Simulation summary

[PBEsol on rescaled r2SCAN geometries] Ti2AlN (space group #194), fluorine interstitial, P_HF = P_H2 = 1 bar, solid solution only, compounds not considered (remark: not checked against measurements): common logarithm of the equilibrium F-to-host atom ratio in solid solution at 100 °C = -9.3, common logarithm of the equilibrium F-to-host atom ratio in solid solution at 400 °C = -7.3, common logarithm of the equilibrium F-to-host atom ratio in solid solution at 800 °C = -6.3
[PBEsol on rescaled r2SCAN geometries] VN (space group #187), fluorine interstitial, P_HF = P_H2 = 1 bar, solid solution only, compounds not considered (remark: not checked against measurements): common logarithm of the equilibrium F-to-host atom ratio in solid solution at 100 °C = -75.5, common logarithm of the equilibrium F-to-host atom ratio in solid solution at 400 °C = -44.4, common logarithm of the equilibrium F-to-host atom ratio in solid solution at 800 °C = -29.9